transition-state theory on r2SCAN+rVV10 run on bare (100) face of TiN, reaction MoCl5 → MoCl4* + Cl* at a full inhibitor layer of CF3C2H4SH (bound by CF3C2H4SH → C3H4SF3* + ½ H2; 5.6 per nm²), 1.78 nm² cell, gas at 10 Pa (remark: not checked against measurements; from a constrained structure, not a true saddle; the final products' energy is unknown; the top may be a constrained point on the way into the layer; with estimated vibrations) finished: lg(r_net / s⁻¹) per site, competing pathways excluded, T = 250 °C = -44.0, lg(r_net / s⁻¹) per site, competing pathways excluded, T = 400 °C = -34.7, lg(r_net / s⁻¹) per site, competing pathways excluded, T = 550 °C = -28.7
transition-state theory on optB88-vdW//r2SCAN+rVV10 run on methylated amorphous SiO2 (a model of SiOCH), with 2.8 Si-CH3 and 1.4 OH per nm², reaction O-H* + Ru(EtCp)(dmpd) → O-Ru(dmpd)* + EtCpH (Ru(EtCp)(dmpd) = (2,4-dimethylpentadienyl)(ethylcyclopentadienyl)ruthenium), 1.45 nm² cell, gas at 10 Pa (remark: r2SCAN+rVV10 missed its lab check on sticking probabilities; one patch of a glass that a learned potential made; the slab may have a lower form) finished: lg(r_net / s⁻¹) per site, competing pathways excluded, T = 150 °C = -14.3, lg(r_net / s⁻¹) per site, competing pathways excluded, T = 250 °C = -11.0, lg(r_net / s⁻¹) per site, competing pathways excluded, T = 350 °C = -8.6, lg(r_net / s⁻¹) per site, competing pathways excluded, T = 450 °C = -6.9
transition-state theory on HSE06-D3(BJ)//r2SCAN+rVV10 run on amorphous Al2O3 with 7.2 OH per nm², reaction MoF6 → MoF5* + F* at a full inhibitor layer of butylphosphonic acid (bound by BuPO3H2 + OH* → PC4H10O3* + H2O; 5.4 per nm²), 1.11 nm² cell, gas at 10 Pa (remark: not checked against measurements; from a constrained structure, not a true saddle; one patch of a glass that a learned potential made; the final products' energy is unknown; the reference layer relaxed to a lower form; the slab has a lower form; with estimated vibrations) finished: lg(r_net / s⁻¹) per site, competing pathways excluded, T = 250 °C = -55.7, lg(r_net / s⁻¹) per site, competing pathways excluded, T = 400 °C = -43.6, lg(r_net / s⁻¹) per site, competing pathways excluded, T = 550 °C = -35.9
transition-state theory on ωB97M-V//r2SCAN+rVV10 run on amorphous HfO2 with 6.7 OH per nm², carrying the product of O-H* + Ru(EtCp)(dmpd) → O-Ru(EtCp)* + Hdmpd, reaction Ru(EtCp)* + H2 → RuH* + EtCpH, 1.19 nm² cell, gas at 10 Pa (remark: not checked against measurements; from a constrained structure, not a true saddle; one patch of a glass that a learned potential made; the reference surface relaxed to a lower form; with estimated vibrations) finished: lg(r_net / s⁻¹) per site, competing pathways excluded, T = 150 °C = -29.0, lg(r_net / s⁻¹) per site, competing pathways excluded, T = 250 °C = -21.9, lg(r_net / s⁻¹) per site, competing pathways excluded, T = 350 °C = -17.2, lg(r_net / s⁻¹) per site, competing pathways excluded, T = 450 °C = -13.8
transition-state theory on rev-vdW-DF2//r2SCAN+rVV10 run on bare copper(111), reaction Ta(NtBu)(NMe2)3 → Ta(NtBu)(NMe2)2* + NMe2* (Ta(NtBu)(NMe2)3 = (tert-butylimido)tris(dimethylamido)tantalum) at a full inhibitor layer of butanethiol (bound by BuSH → C4H9S* + ½ H2; 6.1 per nm²), less one molecule per cell,, 1.48 nm² cell, gas at 10 Pa (remark: not checked against measurements; a product has no bond to the surface, and might desorb; a surface atom is drawn up, over an unknown barrier; an inhibitor lifts off the surface, over an unknown barrier; an unconfirmed saddle; includes a rearrangement of the surface; the inhibitors move aside, over an unknown barrier; the product can fall back, so it assumes a further step that takes 1 s; with estimated vibrations) finished: lg(r_net / s⁻¹) per site, competing pathways excluded, T = 150 °C = -31.8, lg(r_net / s⁻¹) per site, competing pathways excluded, T = 250 °C = -28.8, lg(r_net / s⁻¹) per site, competing pathways excluded, T = 350 °C = -26.7
transition-state theory on rev-vdW-DF2//r2SCAN+rVV10 run on bare tungsten(110), reaction Ru(tmm)(CO)3 → C7H5O3Ru* + H* (by C-H scission; Ru(tmm)(CO)3 = tricarbonyl(trimethylenemethane)ruthenium) at a full inhibitor layer of butanal (bound by butanal → C4H7O* + ½ H2; 4.0 per nm²), less one molecule per cell,, 1.48 nm² cell, gas at 10 Pa (remark: not checked against measurements; from a constrained structure, not a true saddle; no path to this product was searched; the inhibitors move aside, over an unknown barrier; the top may be a constrained point on the way into the layer; with estimated vibrations) finished: lg(r_net / s⁻¹) per site, competing pathways excluded, T = 150 °C = -7.4, lg(r_net / s⁻¹) per site, competing pathways excluded, T = 250 °C = -6.7, lg(r_net / s⁻¹) per site, competing pathways excluded, T = 350 °C = -6.1
transition-state theory on rev-vdW-DF2//r2SCAN+rVV10 run on bare ruthenium(0001), reaction Ru(acac)3 → Ru(acac)2* + acac* (Ru(acac)3 = tris(acetylacetonato)ruthenium) at a full inhibitor layer of butanethiol (bound by BuSH → C4H9S* + ½ H2; 5.7 per nm²), less one molecule per cell,, 1.57 nm² cell, gas at 10 Pa (remark: not checked against measurements; a structure isn't fully relaxed; a surface atom is drawn up, over an unknown barrier; from a constrained structure, not a true saddle; the final products' energy is unknown; with estimated vibrations) finished: lg(r_net / s⁻¹) per site, competing pathways excluded, T = 150 °C = -71.6, lg(r_net / s⁻¹) per site, competing pathways excluded, T = 250 °C = -59.3, lg(r_net / s⁻¹) per site, competing pathways excluded, T = 350 °C = -50.9
transition-state theory on rev-vdW-DF2//r2SCAN+rVV10 run on amorphous Si3N4 with 4.3 NH2 and 4.3 NH per nm², reaction N-H* + Ru(EtCp)(NC4H4) → N-Ru(EtCp)* + pyrrole (Ru(EtCp)(NC4H4) = (ethylcyclopentadienyl)(pyrrolyl)ruthenium), 1.16 nm² cell, gas at 10 Pa (remark: this method missed its lab check on sticking probabilities; an upper limit; its edge-sharing tetrahedra may be unusually reactive; one patch of a glass that a learned potential made; the slab has a lower form) finished: lg(r_net / s⁻¹) per site, competing pathways excluded, T = 150 °C = -5.6, lg(r_net / s⁻¹) per site, competing pathways excluded, T = 250 °C = -4.8, lg(r_net / s⁻¹) per site, competing pathways excluded, T = 350 °C = -4.3, lg(r_net / s⁻¹) per site, competing pathways excluded, T = 450 °C = -3.9
transition-state theory on rev-vdW-DF2//r2SCAN+rVV10 run on bare Mo(110), reaction C3H9Si* → CH3* + C2H6Si* at a full inhibitor layer of chlorotrimethylsilane (bound by SiMe3Cl → SiC3H9* + Cl*; 2.0 per nm²), 1.54 nm² cell (remark: r2SCAN+rVV10 missed its lab check on layers' densities and losses; faster ways of decomposing weren't searched; the product can fall back, so it assumes a further step that takes 1 s; the products may lie far above their lowest places; with estimated vibrations) finished: lg(r_net / s⁻¹) per site, competing pathways excluded, T = 150 °C = -0.4, lg(r_net / s⁻¹) per site, competing pathways excluded, T = 250 °C = -0.4, lg(r_net / s⁻¹) per site, competing pathways excluded, T = 350 °C = -0.4, lg(r_net / s⁻¹) per site, competing pathways excluded, T = 450 °C = -0.4
transition-state theory on r2SCAN+rVV10 run on bare TiC(100), reaction Ru(dmbd)(CO)3 → C9H9O3Ru* + H* (by C-H scission; Ru(dmbd)(CO)3 = tricarbonyl(2,3-dimethylbutadiene)ruthenium), 1.21 nm² cell, gas at 10 Pa (remark: this method missed its lab check on sticking probabilities; the product can fall back, so it assumes a further step that takes 1 s; with estimated vibrations) finished: lg(r_net / s⁻¹) per site, competing pathways excluded, T = 150 °C = -9.3, lg(r_net / s⁻¹) per site, competing pathways excluded, T = 250 °C = -7.2, lg(r_net / s⁻¹) per site, competing pathways excluded, T = 350 °C = -6.6, lg(r_net / s⁻¹) per site, competing pathways excluded, T = 450 °C = -7.7
transition-state theory on optB88-vdW//r2SCAN+rVV10 run on hydroxylated hexagonal La2O3(0001), with 10.0 OH per nm², reaction O-H* + Ru(EtCp)2 → O-Ru(EtCp)* + EtCpH (Ru(EtCp)2 = bis(ethylcyclopentadienyl)ruthenium) at a full inhibitor layer of aniline (bound by aniline + OH* → C6H6N* + H2O; 3.3 per nm²), less one molecule per cell,, 1.20 nm² cell, gas at 10 Pa (remark: not checked against measurements; other bonds change too; the slab has a lower form; the surface has many forms, and lower ones may exist; with estimated vibrations) finished: lg(r_net / s⁻¹) per site, competing pathways excluded, T = 150 °C = -18.4, lg(r_net / s⁻¹) per site, competing pathways excluded, T = 250 °C = -15.2, lg(r_net / s⁻¹) per site, competing pathways excluded, T = 350 °C = -13.0